Computed values

SnGe3HfSiN8 (space group Pm) was studied in PET-OMAD-S (machine-learned potential), where its mean atomic volume equals 13 A^3/atom.

CoPtNi2Si4 (space group Pm) (-0.8% uniaxial strain along [100]) was studied in DFT (PBE), where its calculated band-gap energy equals 0.0 eV.

Sb3AsS3 (space group R3m) (same cell size and shape as Tl3AsS3) was studied in DFT (PBEsol), where its nearest-neighbor distance averaged over all atoms equals 2.349 Å and its mean Sb-site bond distance (CN = 3) equals 2.748 Å.

Within Tersoff (force field), GeSi4 (space group Cm) (+1% biaxial strain in the (100) plane) is found to have an E_strained − E_unstrained of 2.399 meV/atom and a ⟨σ∥⟩ (tension positive) of 1.846 GPa.

Within DFT-LDA, Pt2Te2SeS (space group P3m1) is found to have a density of states within about 0.2 eV of the Fermi energy of 0.308 states/eV per atom.

MnFeCo (space group I4mm) (+2% uniaxial deformation along [100]) was studied in DFT (PBEsol) (remark: doubtful), where its c lattice constant equals 8.462 Å.

Within DFT (PBEsol), alpha-CuAlCl4 is found to have a lowest ω_opt(Γ) (< 0 if imaginary) of 52.69 cm-1, an average high-frequency dielectric constant of 3.170, a long-wavelength refractive index n∞ averaged over polarisation directions of 1.781 and an optical birefringence (extraordinary minus ordinary) of 0.046.

Ta3Al5 (space group Pmmm) was studied in r2SCAN meta-GGA, where its mass per unit volume equals 8.739 g/cm³, its nearest-neighbor distance averaged over all atoms equals 2.759 Å, its a equals 3.850 Å, its b-axis length equals 4.045 Å, its c lattice constant equals 8.270 Å and its mean first-shell distance at the Al site equals 2.959 Å.